Simulation summary

At the RPBE level, an unsaturated bond on a Si atom bonded to three N atoms, close to the interface of Si3N4 on the polar faces of Al0.25Ga0.75N (1.0 Å into the amorphous Si3N4 from interface 2, the N face, (000-1), of Al0.25Ga0.75N against Si3N4, total charge 0, reaction: Si-H + HCl → Si-Cl + H2) (remark: one path at one site in one model; not checked against measurements) shows a ΔEIS relative to a lone neutral passivated DB and HCl gas of 2.50 eV, an energy at the top of the reaction barrier, taking the isolated uncharged passivated site plus HCl in vacuum as zero of 2.98 eV, a product-state energy referenced to the isolated neutral passivated defect and gaseous HCl of 2.33 eV and a reaction energy ΔEr with non-interacting reactants and non-interacting products of 0.74 eV.